DFT results

ZnSiN2 (space group P3m1) by PET-MAD-S 1.6 (machine-learned potential) -> shear modulus (Hill average) 104.5 GPa, Young's modulus (Hill average) 263.8 GPa, elastic constant C11 335.7 GPa, elastic constant C12 122.3 GPa, elastic constant C13 84.77 GPa, elastic constant C33 407.6 GPa
RuNiAl2 (space group P4/mmm) by SevenNet-0 (machine-learned potential) -> shear modulus (Hill average) 49.85 GPa, Young's modulus (Hill average) 139.0 GPa, elastic constant C11 271.4 GPa, elastic constant C12 215.0 GPa, elastic constant C13 185.6 GPa, elastic constant C33 266.5 GPa
Nb2AsP (space group Imm2) by PET-OMat-S (machine-learned potential) -> shear modulus (Hill average) 95.29 GPa, Young's modulus (Hill average) 241.2 GPa
Hf2RuNi (space group Fm-3m) by SevenNet-l3i5 (machine-learned potential) -> shear modulus (Hill average) 28.91 GPa, Young's modulus (Hill average) 82.31 GPa, elastic constant C11 218.2 GPa, elastic constant C12 155.2 GPa, elastic constant C13 162.3 GPa, elastic constant C33 212.7 GPa
Al5GaAs4Sb2 (space group Cm) by PET-OMat-S (machine-learned potential) -> shear modulus (Hill average) 35.40 GPa, Young's modulus (Hill average) 88.52 GPa, highest zone-centre vibration of the computed cell 341.0 cm⁻¹, energy of mixing from Al3As2Sb and Ga3As2Sb in the Imm2 structure -3.382 meV/atom, Poisson's ratio (Hill average) 0.250, Vickers hardness (empirical estimate) 5.345 GPa
zinc-blende AlAs (space group F-43m) by GFN1-xTB (tight binding) -> shear modulus (Hill average) 27.48 GPa, Young's modulus (Hill average) 72.47 GPa, elastic constant C11 89.65 GPa, elastic constant C12 55.20 GPa, elastic constant C44 37.58 GPa, Poisson's ratio (Hill average) 0.319 [observed: shear modulus = 42.4 GPa, Young's modulus = 116 GPa, C11 = 119.3 GPa (zinc blende, 300 K), C12 = 57.2 GPa (zinc blende, 300 K), C44 = 59.5 GPa (zinc blende, 300 K), Poisson's ratio = 0.27]
HfZr2SnO8 (space group P-42m) by DFT (PBE) -> shear modulus (Hill average) 44.34 GPa, Young's modulus (Hill average) 124.3 GPa, elastic constant C11 307.0 GPa, elastic constant C12 150.2 GPa, elastic constant C13 167.0 GPa, elastic constant C33 320.7 GPa
Mg3ZnF8 (space group C2/m) by SevenNet-0 (machine-learned potential) -> shear modulus (Hill average) 43.44 GPa, Young's modulus (Hill average) 112.0 GPa
CsScBr2Cl (space group P4/mmm) by PET-MAD-S 1.6 (machine-learned potential) -> shear modulus (Hill average) 18.02 GPa, Young's modulus (Hill average) 45.56 GPa, highest zone-centre vibration of the computed cell 294.2 cm⁻¹
Ba2SiGeO6 (space group P21) by MACE-MPA-0 (machine-learned potential) -> shear modulus (Hill average) 26.16 GPa, Young's modulus (Hill average) 67.04 GPa, highest zone-centre vibration of the computed cell 955.8 cm⁻¹, energy of mixing from BaGeO3 and BaSiO3 in the P212121 structure 2.497 meV/atom, Poisson's ratio (Hill average) 0.281, longitudinal speed of sound in a polycrystal 4.361 km/s
Al5PSb3As (space group Cm) by PET-OMat-S (machine-learned potential) -> shear modulus (Hill average) 33.09 GPa, Young's modulus (Hill average) 83.21 GPa, highest zone-centre vibration of the computed cell 401.4 cm⁻¹, energy of mixing from Al5PAs4 and Al5PSb4 in the Imm2 structure 9.829 meV/atom, Poisson's ratio (Hill average) 0.257, Vickers hardness (empirical estimate) 4.997 GPa
CaMgGe4O10 (space group P1) by MACE-MPA-0 (machine-learned potential) -> shear modulus (Hill average) 70.05 GPa, Young's modulus (Hill average) 178.1 GPa, highest zone-centre vibration of the computed cell 795.3 cm⁻¹, Poisson's ratio (Hill average) 0.271, longitudinal speed of sound in a polycrystal 6.901 km/s, transverse speed of sound in a polycrystal 3.865 km/s
Sn3GeSi2 (space group Imm2) by PET-OMAD-S (machine-learned potential) -> shear modulus (Hill average) 25.26 GPa, Young's modulus (Hill average) 65.65 GPa
ScLaBiFeO6 (space group R3) by DFT (PBEsol) (remark: not the ground state) -> shear modulus (Hill average) 57.65 GPa, Young's modulus (Hill average) 149.1 GPa, elastic constant C11 253.6 GPa, elastic constant C12 123.8 GPa, elastic constant C13 71.01 GPa, elastic constant C33 130.8 GPa
Sc2TiSiO7 (space group Cm) by SevenNet-0 (machine-learned potential) -> shear modulus (Hill average) 53.79 GPa, Young's modulus (Hill average) 142.3 GPa, Poisson's ratio (Hill average) 0.323, longitudinal speed of sound in a polycrystal 7.866 km/s, transverse speed of sound in a polycrystal 4.021 km/s, elastic Debye temperature 576.2 K
In4AsP2N (space group P-42m) by GFN1-xTB (tight binding) -> shear modulus (Hill average) 19.67 GPa, Young's modulus (Hill average) 53.51 GPa, highest zone-centre vibration of the computed cell 377.4 cm⁻¹, energy of mixing from In4AsP3 and In4AsN3 in the P-43m structure 5.193 meV/atom, Poisson's ratio (Hill average) 0.360, Vickers hardness (empirical estimate) 2.970 GPa
La2Pt3AuSi4 (space group Amm2) by PET-OMat-S (machine-learned potential) -> shear modulus (Hill average) 39.70 GPa, Young's modulus (Hill average) 107.3 GPa
Ta4Nb2N3 (space group C2/m) by PET-OMAD-S (machine-learned potential) -> shear modulus (Hill average) 117.8 GPa, Young's modulus (Hill average) 306.1 GPa, highest zone-centre vibration of the computed cell 606.0 cm⁻¹, energy of mixing from Nb2N and Ta2N in the P-31m structure -7.775 meV/atom, Poisson's ratio (Hill average) 0.300, longitudinal speed of sound in a polycrystal 5.550 km/s
LaSi2NbO8 (space group I-4m2) by DFT (LDA) -> shear modulus (Hill average) 71.26 GPa, Young's modulus (Hill average) 191.2 GPa, elastic constant C11 370.3 GPa, elastic constant C12 56.72 GPa, elastic constant C13 131.7 GPa, elastic constant C33 457.4 GPa
In3P2As (space group I-4m2) by PET-OMAD-S (machine-learned potential) -> shear modulus (Hill average) 29.10 GPa, Young's modulus (Hill average) 75.41 GPa, elastic constant C11 107.6 GPa, elastic constant C12 28.36 GPa, elastic constant C13 48.96 GPa, elastic constant C33 85.55 GPa
Cd3F2Br3Cl (space group Fmm2) by SevenNet-0 (machine-learned potential) -> shear modulus (Hill average) 6.63 GPa, Young's modulus (Hill average) 18.28 GPa, highest zone-centre vibration of the computed cell 423.6 cm⁻¹
In4Ga2Al3Sb3As6 (space group Cm) by PET-OMAD-S (machine-learned potential) -> shear modulus (Hill average) 25.92 GPa, Young's modulus (Hill average) 66.91 GPa, highest zone-centre vibration of the computed cell 314.4 cm⁻¹, energy of mixing from Ga2AlSbAs2 and In2AlSbAs2 in the P3m1 structure 1.463 meV/atom
Ti3IrSi4 (space group Pm) by PET-MAD-S 1.6 (machine-learned potential) -> shear modulus (Hill average) 76.77 GPa, Young's modulus (Hill average) 195.9 GPa, Poisson's ratio (Hill average) 0.276
TiCo6Si6 (space group P6/mmm) by PET-OMat-S (machine-learned potential) -> shear modulus (Hill average) 129.8 GPa, Young's modulus (Hill average) 321.3 GPa, elastic constant C11 354.0 GPa, elastic constant C12 98.33 GPa, elastic constant C13 117.5 GPa, elastic constant C33 486.3 GPa
ZrMoN2 (space group P-6m2) by PET-OMat-S (machine-learned potential) -> shear modulus (Hill average) 161.6 GPa, Young's modulus (Hill average) 405.6 GPa, elastic constant C11 499.3 GPa, elastic constant C12 162.0 GPa, elastic constant C13 169.2 GPa, elastic constant C33 483.0 GPa
rock-salt LuS by PET-OMAD-S (machine-learned potential) -> shear modulus (Hill average) 31.36 GPa, Young's modulus (Hill average) 86.35 GPa, elastic constant C11 244.4 GPa, elastic constant C12 52.88 GPa, elastic constant C44 11.39 GPa
Hf2CoNi2PtSi4 (space group Cm) by PET-OMat-S (machine-learned potential) -> shear modulus (Hill average) 71.22 GPa, Young's modulus (Hill average) 188.4 GPa, highest zone-centre vibration of the computed cell 523.4 cm⁻¹, energy of mixing from Hf2CoNi3Si4 and Hf2CoPt3Si4 in the Cm structure -3.611 meV/atom
Ta5NbC6 (space group P2/m) by PET-OMat-S (machine-learned potential) -> shear modulus (Hill average) 174.8 GPa, Young's modulus (Hill average) 441.9 GPa
CoCu (space group C2/m) by PET-OMat-S (machine-learned potential) -> shear modulus (Hill average) 65.56 GPa, Young's modulus (Hill average) 174.1 GPa
TaW2MoN4 (space group P3m1) by PET-MAD-S 1.6 (machine-learned potential) -> shear modulus (Hill average) 171.2 GPa, Young's modulus (Hill average) 430.7 GPa, elastic constant C11 504.2 GPa, elastic constant C12 195.1 GPa, elastic constant C13 171.3 GPa, elastic constant C33 582.8 GPa
AlIn2GaO6 (space group R3) by MACE-MPA-0+D3(BJ) (machine-learned potential) -> shear modulus (Hill average) 84.49 GPa, Young's modulus (Hill average) 218.2 GPa, elastic constant C11 333.7 GPa, elastic constant C12 153.6 GPa, elastic constant C13 98.10 GPa, elastic constant C33 238.9 GPa
CdSnO3 (space group C2/m) by MACE-MPA-0+D3(BJ) (machine-learned potential) -> shear modulus (Hill average) 19.60 GPa, Young's modulus (Hill average) 55.25 GPa, Poisson's ratio (Hill average) 0.409, longitudinal speed of sound in a polycrystal 4.336 km/s, transverse speed of sound in a polycrystal 1.699 km/s, elastic Debye temperature 239.9 K [observed: CdSnO3 (perovskite structure, Pnma): longitudinal speed of sound = 6.33 km/s (polycrystal), transverse speed of sound = 3.38 km/s (polycrystal)]